DFT results

PtPd3In4 (R-3m), neutral In vacancy (next to 5 Pd and 3 Pt), 32-atom cell; r²SCAN; density of states within about 0.4 eV of the Fermi energy 0.339 states/eV per atom
potassium palladium sulfide K$_{2}$PdS$_{2}$ (Immm, #71), (100) facet, t$_{film}$ = 9.0 Å; PBEsol; E$_{surf}$ 0.91 J/m^2
W-Rh-Al compound WRh$_{3}$Al$_{2}$ (P4/mmm, #123), (110) facet, t$_{film}$ = 12.1 Å; vdW-DF-cx; density of states within about 0.2 eV of the Fermi energy 0.447 states/eV per atom
hafnium zirconium platinum selenide HfZrPtSe$_{6}$ (Cm, #8), 2D sheet, 2 layers thick; rVV10; cleaving energy 0.44 J/m^2
manganese mononitride (MnN) (I4/m, #87); PBEsol; atomic volume 10.3 Å³/atom
rubidium lithium manganese hydride Rb$_{2}$LiMnH$_{6}$ (P-3m1, #164); MACE-MPA-0 (machine-learned potential); modulus of rigidity (Hill average) 13.41 GPa; Hill Young's modulus E$_{H}$ 33.49 GPa; elastic stiffness constant C$_{11}$ 47.90 GPa; elastic stiffness constant C$_{12}$ 16.28 GPa; elastic stiffness constant C$_{13}$ -1.04 GPa; elastic stiffness constant C$_{33}$ 76.22 GPa
Ru-Ir-Co compound RuIrCo$_{3}$ (Imm2, #44); PBEsol+DMFT; calculated band gap E$_{g}$ 0.00 eV
yttrium aluminum nitride YAlN$_{2}$ (Pna2$_{1}$, #33), (010) facet, t$_{film}$ = 10.5 Å; r2SCAN+D3(BJ); calculated direct gap E$_{g}$,dir 2.508 eV
Ir-Sn compound IrSn$_{4}$ (Ccce, #68), (010) facet, t$_{film}$ = 17.2 Å; PBEsol; E$_{surf}$ 0.70 J/m^2
TaNb3W3Mo (R3m), neutral Nb-on-W antisite (next to 1 Mo, 4 Nb, 3 Ta and 6 W), 32-atom cell, from the pure elements; r²SCAN; E$_{f}$ 0.12 eV
Mg-Zr-Al compound MgZr$_{12}$Al$_{3}$ (P4/mmm, #123), substitutional lead impurity at the aluminum site (PbAl) (site 2 of 2), 1 out of 6; PBEsol; density of states within about 0.4 eV of the Fermi energy 0.927 states/eV per atom
hafnium titanium nitride Hf$_{4}$TiN$_{5}$ (I4/m, #87), (100) facet, t$_{film}$ = 3.5 Å; HSE06 (remark: doubtful: it includes the strain energy of another functional's geometry); E$_{surf}$ 1.98 J/m^2